DFT results

## hexagonal CaAuAs [P6₃mc]
MS-B86bl results
remark: doubtful
energy of formation: -0.93 eV/atom

## orthorhombic Pb₂SnS₃ [Immm]
MN15 results
calculated smallest direct gap: 1.582 eV

## tetragonal In₅P₃Sb₂ [I4̄m2]
DFT (r2SCAN) results
density: 5.163 g/cm³
mean distance to the nearest neighbour: 2.635 Å
lattice constant a: 4.360 Å
lattice constant c: 30.80 Å
mean distance from the In site to its 4 nearest neighbours: 2.672 Å

## hexagonal Ni₃Sn, -1.2% uniaxial strain parallel to [11̄00]
r2SCAN+SOC results
density of states within about 0.2 eV of the Fermi level: 0.566 states/eV per atom
energy relative to the unstrained cell: 1.316 meV/atom
uniaxial stress, positive in tension: -2.710 GPa

## rhombohedral SrMgAl₂ [R3m]
DFT-PBEsol results
resistivity times mean free path, ρλ (in the basal plane): 13.83 10⁻¹⁶ Ω m²
resistivity times mean free path, ρλ (along c): 14.84 10⁻¹⁶ Ω m²
Poisson's ratio (Hill average): 0.253
longitudinal speed of sound in a polycrystal: 4.908 km/s
transverse speed of sound in a polycrystal: 2.822 km/s
elastic Debye temperature: 312.7 K

## ZnN6 [C2], +2% uniaxial strain along [100]
DFT (r2SCAN) results
lowest optical phonon at the zone centre (negative if imaginary): 58.11 cm⁻¹
mean electronic relative permittivity: 2.922
long-wavelength refractive index (mean over directions): 1.710

## trigonal CsKAsF₆ [P3m1]
DFT (r2SCAN) results
lowest optical phonon at the zone centre (negative if imaginary): 58.83 cm⁻¹

## tetragonal Cs₂SeF₂Cl₄ [I4/mmm], +0.75% uniaxial strain parallel to [110]
SG4 results
mean electronic relative permittivity: 2.948
long-wavelength refractive index (mean over directions): 1.717

## orthorhombic titanium orthosilicate [Pnc2]
HSE06+BSE results
binding energy of the lowest direct exciton: 0.795 eV
energy of the lowest bright exciton: 3.730 eV
refractive index at 589 nm with excitons: 2.300

## tetragonal Zn₄HgSeTe₄ [I4̄]
DFT (r2SCAN) results
mean electron mass: 0.09 m_e

## monoclinic Cd₄Zn₂SeS₃Te₂ [C2]
revPBE0 results
lowest optical phonon at the zone centre (negative if imaginary): 40.42 cm⁻¹

## orthorhombic ZrPtAg₂ [Cmcm]
hybrid DFT (HSE06) results
calculated band gap: 0.00 eV

## monoclinic MoOBr₂I₂ [C2/m], +0.75% (001) biaxial strain
r2SCAN+rVV10 results
lowest optical phonon at the zone centre (negative if imaginary): -138.6 cm⁻¹

## Zr2Co2BiSb [P-4m2], 2 + 2 superlattice
DFT (r2SCAN) results
volume: 19.1 Å³/atom

## monoclinic Ba₂Au₂Ag₂Sn₃Ge [C2]
PET-OMat-S (machine-learned potential) results
elastic Debye temperature: 171.6 K

## trigonal BaMoSbO₆ [P312]
hybrid DFT (HSE06) results
remark: without LO-TO splitting
top optical phonon: 713 cm-1

## trigonal CsLiPtF₆ [P312]
DFT-PBEsol results
shear modulus (Hill average): 10.19 GPa
Young's modulus (Hill average): 26.87 GPa
elastic constant C11: 36.01 GPa
elastic constant C12: 16.53 GPa
elastic constant C13: 17.91 GPa

## rhombohedral MgZnPt₂O₆ [R3]
r2SCAN+D3(BJ) results
mean electronic relative permittivity: 8.499
long-wavelength refractive index (mean over directions): 2.915

## monoclinic Ba₃LaO₄ [C2/m]
hybrid DFT (HSE06) results
elastic Debye temperature: 317.6 K

## tetragonal WPt₃ [I4/mmm]
MACE-MPA-0 (machine-learned potential) results
energy of formation: -0.24 eV/atom

## trigonal In₃Al₃NP₅ [P3m1], P = 4.5 GPa
DFT (r2SCAN) results
volume: 20.3 Å³/atom

## monoclinic LaIrCo₂ [C2/m]
DFT (r2SCAN) results
lowest optical phonon at the zone centre (negative if imaginary): 67.76 cm⁻¹

## triclinic Hg₂MnZnS₂Se₂ [P1]
r2SCAN+rVV10 results
hole mass (harmonic mean over directions): 0.330 m_e
largest spin moment on one atom: 4.353 μB

## NdTeF [Cmme]
N12 results
largest spin moment on one atom: 3.146 μB

## Ti6N [Cmmm]
HSE12 results
density of states within about 0.2 eV of the Fermi level: 0.261 states/eV per atom
shear modulus (Hill average): 107.7 GPa
Young's modulus (Hill average): 260.0 GPa
Poisson's ratio (Hill average): 0.207
longitudinal speed of sound in a polycrystal: 7.817 km/s
transverse speed of sound in a polycrystal: 4.751 km/s

## orthorhombic K₃F₂Br [Immm], +4.5% [100] uniaxial strain, lateral dimensions fixed
DFT (r2SCAN) results
energy relative to the unstrained cell: 4.485 meV/atom
uniaxial stress, positive in tension: 1.208 GPa

## rhombohedral Ti₃NbC₂ [R3̄m]
MACE-MPA-0 (machine-learned potential) results
remark: without LO-TO splitting
top optical phonon: 626 cm-1

## SnGe4Se4Te [R3m]
DFT (LDA) results
shear modulus (Hill average): 32.02 GPa
Young's modulus (Hill average): 79.07 GPa
elastic constant C11: 114.1 GPa
elastic constant C12: 25.50 GPa
elastic constant C13: 31.89 GPa

## Cd3ZnS4 [R3m]
DFT (r2SCAN) results
volume: 23.9 Å³/atom

## tetragonal LaRuCoAs₂ [I4̄m2], in the SrRuCoAs₂ lattice
DFT (r2SCAN) results
mean distance to the nearest neighbour: 2.562 Å
mean distance from the La site to its 16 nearest neighbours: 3.454 Å

## trigonal Hf₂TaW₂N₅ [P3m1]
MACE-MPA-0 (machine-learned potential) results
lowest optical phonon at the zone centre (negative if imaginary): 55.06 cm⁻¹

## monoclinic Ir₄Ga₄AlB [C2/m]
DFT-PBEsol results
energy of formation: -0.40 eV/atom